Simulation summary

Q: What does r2SCAN+rVV10 give for polar orthorhombic (Pca21) Hf0.5Zr0.5O2 with S on 1.56% of the anion sites (stress-free, one quasi-random Hf16Zr16O63S cell)?
A: The mean net Bader charge of Hf is 2.72 e, the mean net Bader charge of Zr is 2.69 e, the mean net Bader charge of O is -1.35 e and the mean net Bader charge of S is -1.14 e.

Q: What does r2SCAN+rVV10 give for non-polar orthorhombic (Pbcn) Hf0.5Zr0.5O2 with C on 3.12% of the anion sites and compensating vacancies on 3.12% of the O sites (stress-free, one quasi-random Hf16Zr16C2O60 cell)?
A: The mean net Bader charge of Hf is 2.67 e, the mean net Bader charge of Zr is 2.67 e, the mean net Bader charge of O is -1.36 e and the mean net Bader charge of C is -1.96 e.

Task: estimate the r2SCAN+rVV10 result for monoclinic (P21/c) HfO2 with N on 3.12% of the anion sites and compensating vacancies on 1.56% of the O sites (clamped to the polar phase's (001) plane at 0% biaxial strain, in its own lowest orientation, Hf32O61N2 cell).
Answer: mean net Bader charge of Hf 2.71 e, mean net Bader charge of N -1.76 e and mean net Bader charge of O -1.36 e

Task: estimate the r2SCAN+rVV10 result for t-HfO₂ (space group P42/nmc) with 3.12% of the anion sites occupied by Se (supercell of Hf₃₂O₆₂Se₂, σ_ij = 0 for all components) (remark: the tetragonal cell is distorted, and is tetragonal only on average).
Answer: mean net Bader charge of Hf 2.71 e, mean net Bader charge of O -1.36 e and mean net Bader charge of Se -1.06 e